Formula & Case & Functional & Remark & Enthalpy at 298 K relative to the separated reactants [kJ/mol] \\
\hline
reactant complex of the gas-phase ligand exchange Ti(CH3)2Cp2 + AlCl3 → Ti(CH3)2CpCl + AlCpCl2 & calculated as a singlet & PW6B95-D3(BJ)//ωB97X-D3(BJ) & not checked against measurements & -96.9 \\
reactant complex of the gas-phase insertion NbH3Cp2 + SiCl2 → NbH2(SiHCl2)Cp2 & calculated as a singlet & PW6B95-D3(BJ)//ωB97X-D3(BJ) & not checked against measurements & -89.9 \\
post-reactive complex for MoOF$_{4}$ + Al(C$_{2}$H$_{5}$)$_{3}$ → MoO(C$_{2}$H$_{5}$)F$_{3}$ + Al(C$_{2}$H$_{5}$)$_{2}$F (ligand exchange, gas phase) & calculated as a singlet & PBE0-D3(BJ)//ωB97X-D3(BJ) & not checked against measurements & -196.1 \\
intermediate of the gas-phase ligand exchange Zr(N(CH3)2)4 + SiH2Cl2 → Zr(N(CH3)2)3Cl + SiH2ClN(CH3)2 & singlet, with both the reactant and the product bonds & r2SCAN-D4//ωB97X-D3(BJ) & not checked against measurements & -52.3 \\
post-reactive complex for TaH$_{2}$Br$_{3}$ + AlH$_{3}$ → TaH$_{3}$Br$_{2}$ + AlH$_{2}$Br (ligand exchange, gas phase) & calculated as a singlet & ωB97M-V//ωB97X-D3(BJ) & not checked against measurements & -168.7 \\
reactant complex of the gas-phase insertion TaH3Cp2 + SiF2 → TaH2(SiHF2)Cp2 & calculated as a singlet & ωB97M-V//ωB97X-D3(BJ) & not checked against measurements & -50.9 \\
post-reactive complex for GaHF$_{2}$ + BH$_{3}$ → GaH$_{2}$F + BH$_{2}$F (ligand exchange, gas phase) & calculated as a singlet & r2SCAN-D4//ωB97X-D3(BJ) & not checked against measurements & -153.0 \\
the product complex of the gas-phase ligand exchange CoCl2 + Zn(C2H5)2 → Co(C2H5)Cl + Zn(C2H5)Cl & quartet & PW6B95-D3(BJ)//ωB97X-D3(BJ) & not checked against measurements & -120.8 \\
pre-reactive complex for the protonolysis reaction Al(NH$_{2}$)Cl$_{2}$ + NH$_{3}$ → Al(NH$_{2}$)$_{2}$Cl + HCl in the gas phase & calculated as a singlet & PW6B95-D3(BJ)//ωB97X-D3(BJ) & not checked against measurements & -125.9 \\
the reactant complex of the gas-phase protolysis Zr(NH2)Cl3 + NH3 → Zr(NH2)2Cl2 + HCl & singlet & r2SCAN-D4//ωB97X-D3(BJ) & not checked against measurements & -84.1 \\
the product complex of the gas-phase ligand exchange TaH(CH3)2Cl2 + AlH3 → TaH2(CH3)Cl2 + AlH2(CH3) & singlet & r2SCAN-D4//ωB97X-D3(BJ) & not checked against measurements & -109.7 \\
pre-reactive complex for the protonolysis reaction B(CH$_{3}$)$_{3}$ + N$_{2}$H$_{4}$ → B(CH$_{3}$)$_{2}$(NHNH$_{2}$) + CH$_{4}$ in the gas phase & calculated as a singlet & PBE0-D3(BJ)//ωB97X-D3(BJ) & not checked against measurements & -78.1 \\
an intermediate of the gas-phase ligand exchange HfF4 + In(CH3)3 → Hf(CH3)F3 + In(CH3)2F & singlet, with both the old and the new bonds & PBE0-D3(BJ)//ωB97X-D3(BJ) & not checked against measurements & -40.4 \\
reactant complex of the gas-phase abstraction W((CH3)3CN)2(N(CH3)2)2 + CH3 → W(CH3C(CH2)(CH3)N)((CH3)3CN)(N(CH3)2)2 + CH4 & in the doublet electronic state & ωB97M-V//ωB97X-D3(BJ) & not checked against measurements & -9.6 \\
reactant complex of the gas-phase protolysis Ta((CH3)3CN)(N(CH3)2)3 + (CH3)3CNH2 → Ta((CH3)3CNH)((CH3)3CN)(N(CH3)2)2 + HN(CH3)2 & calculated as a singlet & PW6B95-D3(BJ)//ωB97X-D3(BJ) & not checked against measurements & -36.7 \\
reactant adduct in the vapor-phase ligand-exchange step CuI + TiCl$_{4}$ → CuCl + TiCl$_{3}$I & calculated as a singlet & r2SCAN-D4//ωB97X-D3(BJ) & not checked against measurements & -111.7 \\